First-principles data

## ordered GaTe0.5Se0.5 (space group No. 187), uniaxial strain ε = +1.2% along [11-20]
r²SCAN+D3(BJ) results
E_strained − E_unstrained: 0.987 meV atom⁻¹
σ_uniaxial (tensile > 0): 0.960 GPa

## Ca3S4Sb2Te2 (space group No. 166), +0.75% biaxial strain parallel to (0001)
r²SCAN+D3(BJ) results
E_strained − E_unstrained: 0.925 meV atom⁻¹
average in-plane stress (σxx + σyy)/2 (tensile > 0): 0.750 GPa

## BGa2InPSb3 (space group No. 8), ε_biax = +2% in the (010) plane, all other strains zero
PET-OMat-S (machine-learned potential) results
E_strained − E_unstrained: 7.781 meV atom⁻¹
average in-plane stress (σxx + σyy)/2 (tensile > 0): 2.313 GPa

## InV2 (space group No. 139), uniaxial strain ε = +1.5% along [001]
PET-OMat-S (machine-learned potential) results
E_strained − E_unstrained: 1.858 meV atom⁻¹
σ_uniaxial (tensile > 0): 2.442 GPa

## YbCo2 (space group Fd-3m), +2% biaxial strain in the (001) plane
SevenNet-0 (machine-learned potential) results
E_strained − E_unstrained: 0.693 meV atom⁻¹
average in-plane stress (σxx + σyy)/2 (tensile > 0): 0.583 GPa

## Ti (space group P6/mmm), +1.5% uniaxial strain along [0001], other dimensions held
MEAM (force field) results
E_strained − E_unstrained: 2.333 meV atom⁻¹
σ_uniaxial (tensile > 0): 2.770 GPa

## In3NAs2 (space group P3m1), -2% biaxial strain in the (10-10) plane
PET-MAD-S 1.6 (machine-learned potential) results
E_strained − E_unstrained: 7.053 meV atom⁻¹
average in-plane stress (σxx + σyy)/2 (tensile > 0): -2.430 GPa

## layered lithium cobalt oxide, uniaxial strain ε = +3.6% along [1-100]
r²SCAN+rVV10 results
E_strained − E_unstrained: 11.16 meV atom⁻¹
σ_uniaxial (tensile > 0): 12.54 GPa

## Mg3O4V (space group No. 13), ε_biax = -3.6% in the (100) plane, all other strains zero
HSE06 results
remark: doubtful: two programs disagree under PBEsol
E_strained − E_unstrained: 34.97 meV atom⁻¹

## AsCaP3Pd2 (space group No. 44), +1.2% biaxial strain parallel to (001)
PET-OMat-S (machine-learned potential) results
E_strained − E_unstrained: 2.576 meV atom⁻¹
average in-plane stress (σxx + σyy)/2 (tensile > 0): 1.657 GPa

## ordered Cd0.5Zn0.5Se (space group No. 115), +2% biaxial strain parallel to (001)
Stillinger-Weber (force field) results
E_strained − E_unstrained: 6.308 meV atom⁻¹
average in-plane stress (σxx + σyy)/2 (tensile > 0): 1.966 GPa

## Cu4YZn2 (space group No. 139), ε_biax = +2.25% in the (001) plane, all other strains zero
r2SCAN results
remark: doubtful: two programs disagree under PBEsol
E_strained − E_unstrained: 11.63 meV atom⁻¹

## GaB3Sb2As2 (space group Cm), -2% uniaxial strain along [010]
PET-OMAD-S (machine-learned potential) results
E_strained − E_unstrained: 3.112 meV atom⁻¹
σ_uniaxial (tensile > 0): -2.915 GPa

## L10 AuCu (space group P4/mmm), -2% uniaxial strain along [100]
EAM (force field) results
E_strained − E_unstrained: 2.644 meV atom⁻¹
σ_uniaxial (tensile > 0): -3.057 GPa

## MgBe5S2Te4 (space group P3m1), +1.5% uniaxial strain along [0001]
r2SCAN results
E_strained − E_unstrained: 1.977 meV atom⁻¹
σ_uniaxial (tensile > 0): 1.952 GPa

## silica (space group No. 5), uniaxial strain ε = +1.5% along [100]
PBEsol results
E_strained − E_unstrained: 0.721 meV atom⁻¹
σ_uniaxial (tensile > 0): 0.918 GPa

## full-Heusler Fe2MnSi, -0.8% biaxial strain parallel to (110)
HSE06 results
remark: doubtful
E_strained − E_unstrained: -83.08 meV atom⁻¹
average in-plane stress (σxx + σyy)/2 (tensile > 0): -1.635 GPa

## NbTe2Br2 (space group P-1), +4.5% biaxial strain in the (001) plane, other dimensions held
PET-OMat-S+D3(BJ) (machine-learned potential) results
E_strained − E_unstrained: 31.74 meV atom⁻¹
average in-plane stress (σxx + σyy)/2 (tensile > 0): 3.587 GPa

## HfN2OTi (space group No. 107), +0.8% biaxial strain parallel to (110)
r2SCAN results
E_strained − E_unstrained: 2.379 meV atom⁻¹
average in-plane stress (σxx + σyy)/2 (tensile > 0): 3.016 GPa

## Hf4Si4TaW3 (space group No. 121), -2.25% biaxial strain parallel to (001)
HISS results
E_strained − E_unstrained: 25.51 meV atom⁻¹
average in-plane stress (σxx + σyy)/2 (tensile > 0): -11.35 GPa

## boron nitride (space group No. 187), uniaxial strain ε = -4.5% along [1-100]
rVV10 results
E_strained − E_unstrained: 49.84 meV atom⁻¹
σ_uniaxial (tensile > 0): -39.68 GPa

## In2PbRb2Sn (space group No. 99), under +1.8% shear between [001] and [110]
r2SCAN results
E_strained − E_unstrained: 0.252 meV atom⁻¹
shearing stress (τ): 0.125 GPa

## Co2MnSn3 (space group No. 65), -1% biaxial strain parallel to (100)
PET-OMat-S (machine-learned potential) results
E_strained − E_unstrained: 2.422 meV atom⁻¹
average in-plane stress (σxx + σyy)/2 (tensile > 0): -2.140 GPa

## GaGeMn (space group No. 129), ε_biax = -3.6% in the (100) plane, all other strains zero
HISS results
remark: doubtful
E_strained − E_unstrained: 23.80 meV atom⁻¹
average in-plane stress (σxx + σyy)/2 (tensile > 0): -6.616 GPa